DFT results

Task: estimate the rev-vdW-DF2 result for an ordered monolayer of the thiol C11H22S (R-SH → RS* + ½ H2, R = undec-10-enyl) on Co(0001) (clean surface) (molecules packed at 3.81 per nm², 1 to a cell) (remark: this kind of calculation missed its lab check; such tilts were far too large).
Answer: tilt of the tails from the surface normal 48 degrees